Computed values

r2SCAN+rVV10 run on pristine Al(111), C atom (in CH2; bonded to 2 H, and to 2 Al of the surface) of the adsorbed product of the step Me* → CH2* + H* (earlier: Me is adsorbed alone), at a coverage of 0.91/nm² (remark: the product may have lower forms) finished: bonded C–H distance = 1.10 Å, distance from C to the nearest surface Al atom = 1.99 Å, max. C-Al bond length (adsorbate-substrate) = 2.00 Å, height relative to the topmost heavy atom of the surface before adsorption = 1.5 Å
r2SCAN+rVV10 run on pristine Rh(111), C atom (in C5H4; bonded to H and 2 C, and to Rh of the surface; one of 4 alike) of the adsorbed product of the step C5H5* → C5H4* + H* (earlier: Cp is adsorbed alone), at a coverage of 1.01/nm² (remark: the product may have lower forms) finished: bonded C–H distance = 1.08 Å, interatomic distance between bonded C atoms = 1.47 Å, C(adsorbate)-Rh(surface) bond distance = 2.07 Å, height relative to the topmost heavy atom of the surface before adsorption = 2.0 Å
r2SCAN+rVV10 run on clean Si(111)(2×2), adatom–rest-atom model, C atom (in CH3; bonded to 3 H, and to Si of the surface) of reacted AlMe3 (split into C2H6Al (on Si) and CH3 (on Si)), at a coverage of 0.65/nm² (remark: the real surface's full reconstruction is left out; other products may be lower) finished: bonded C–H distance = 1.09 Å, C(adsorbate)-Si(surface) bond distance = 1.89 Å, height relative to the topmost heavy atom of the surface before adsorption = 0.8 Å
r2SCAN+rVV10 run on clean β-Si₃N₄(0001) surface, C atom (bonded to H and 2 C, and to Si of the surface) of intact adsorbed RuCp2, at a coverage of 0.67/nm² (remark: the surface is metastable, as it has a lower form; partly dissociated, with a bond stretched by over 18%) finished: bonded C–H distance = 1.10 Å, smallest bond length d(C–C) = 1.47 Å, longest C–C bond length = 1.56 Å, C(adsorbate)-Si(surface) bond distance = 1.89 Å, height relative to the topmost heavy atom of the surface before adsorption = 1.2 Å
r2SCAN+rVV10 run on bare GaN(10-10), C atom (bonded to H and 2 C, and to Ga of the surface) of intact adsorbed Pt(MeCp)Me3, coverage 1.01 per nm² (remark: partly dissociated, with a bond stretched by over 18%; at best metastable, as a reacted form is lower) finished: bonded C–H distance = 1.09 Å, smallest bond length d(C–C) = 1.43 Å, longest C–C bond length = 1.48 Å, C(adsorbate)-Ga(surface) bond distance = 2.08 Å, height relative to the topmost heavy atom of the surface before adsorption = 1.9 Å
r2SCAN+rVV10 run on bare InP (110) substrate, C atom (bonded to 3 H and Si; one of 3 alike) of intact adsorbed SiMe3(NMe2), at a coverage of 0.68/nm² finished: bonded C–H distance = 1.09 Å, bonded C–Si distance = 1.86 Å, height relative to the topmost heavy atom of the surface before adsorption = 3.3 Å
r2SCAN+rVV10 run on ruthenium (0001) bearing a complete H adlayer in the fcc positions, C atom (in a molecule with no bond to the surface; bonded to 2 H, C and Al; one of 3 alike) of intact adsorbed AlEt3, at a coverage of 0.99/nm² finished: bonded C–H distance = 1.10 Å, interatomic distance between bonded C atoms = 1.53 Å, bonded C–Al distance = 1.97 Å, height relative to the topmost heavy atom of the surface before adsorption = 3.8 Å
r2SCAN+rVV10 run on hydroxylated (1̄11) surface of monoclinic HfO₂ (2.3 terminal OH/nm², 2.3 bridging OH/nm², 2.3 H₂O/nm²), C atom (in C4H12NSi; bonded to 2 H, N and C; C-N 1.50 Å, C-C 1.53 Å) of the adsorbed product of the step O-H* + SiH2(NEt2)2 → O-SiH2(NEt2)* + HNEt2, at a coverage of 0.76/nm² (remark: the product may have lower forms) finished: bonded C–H distance = 1.09 Å, height relative to the topmost heavy atom of the surface before adsorption = 1.2 Å
r2SCAN+rVV10 run on hydroxylated monoclinic ZrO₂(001) surface (7.5 bridging OH/nm²), C atom (in CH3AlCl; bonded to 3 H and Al) of the adsorbed product of the step O-H* + AlMe2Cl → O-AlMeCl* + CH4, at a coverage of 0.93/nm² (remark: the product may have lower forms) finished: bonded C–H distance = 1.09 Å, bonded C–Al distance = 1.96 Å, height relative to the topmost heavy atom of the surface before adsorption = 2.6 Å
r2SCAN+rVV10 run on pristine W(110), C atom (bonded to H, 2 C and Ru; one of 4 alike) of intact adsorbed (2,4-dimethylpentadienyl)(ethylcyclopentadienyl)ruthenium, at a coverage of 0.88/nm² (remark: partly dissociated, with a bond stretched by over 18%) finished: bonded C–H distance = 1.08 Å, smallest bond length d(C–C) = 1.40 Å, longest C–C bond length = 1.43 Å, bonded C–Ru distance = 2.59 Å, height relative to the topmost heavy atom of the surface before adsorption = 4.3 Å
r2SCAN+rVV10 run on hydroxylated (0001) surface of α-Al₂O₃ with a bridging OH density of 15.3 nm⁻², C atom (bonded to H and 2 C; one of 7 alike) of intact adsorbed MgCp2, at a coverage of 0.73/nm² (remark: partly dissociated, with a bond stretched by over 18%) finished: bonded C–H distance = 1.08 Å, smallest bond length d(C–C) = 1.40 Å, longest C–C bond length = 1.42 Å, height relative to the topmost heavy atom of the surface before adsorption = 2.8 Å